Computed values

* aqueous [Ni(CH2N5)2(H2O)4] complex, octahedral, triplet, ligand bound by 2 ring N; ligand, in any protonation state: 5-aminotetrazolate: B3LYP-D4/C-PCM with no outer waters shortest bond length from Ni to the ligand's ring N 2.036 Å, longest bond length from Ni to the ligand's ring N 2.054 Å, length of the shortest Ni–OH₂ bond 2.123 Å, longest Ni–OH2 bond length 2.131 Å